DFT results

CuAl₂ (copper dialuminide) (I4/mcm), (001)-oriented surface, outer planes as cut: Cu2/Al4/Cu2/Al4 at depths of 0.0/1.2/2.4/3.7 Å, axes: 6.0 × 6.0 × 4.9 Å | optB88-vdW//rev-vdW-DF2 (remark: not checked against measurements) | work function 4.56 eV